Calculated properties

compound, symmetry, case, method, work function [eV]
Fe3Ni2, "Fmmm, No. 69", "(010) slab, 5.6-Å-thick slab", PBEsol, 4.89